DFT results

Q: What does HSE06 give for Sn_Hf-Nb_Hf in m-HfO2 (-2 charge state, S = 1/2, symmetry close to C1)?
A: The net spin magnetization summed over all Hf sites is 0.04 electrons, the net spin magnetization summed over all Nb sites is 0.77 electrons, the net spin magnetization summed over all O sites is 0.19 electrons and the net spin magnetization summed over all Sn sites is 0.00 electrons.